Simulation summary

[LAK with a full core hole on r2SCAN geometries] glassy InGaZnO4, O atom (neighbours Ga at 1.91 Å (which has 5 O), Zn at 2.01 Å (4 O), In at 2.17 Å (5 O), In at 2.21 Å (5 O); 2.6 Å from the defect) at an O vacancy (charge +2; the missing O was bonded to 2 In, 1 Ga and 1 Zn; nearest metals In at 2.3 Å, Zn at 2.4 Å, In at 2.5 Å, Ga at 2.8 Å and Zn at 3.3 Å) (remark: such values missed their lab check; a learned potential made the glass): O K-edge absorption onset shift relative to the same atom without the defect = -0.01 eV, O K-edge XAS centroid shift vs. the same atom in the defect-free structure = -0.19 eV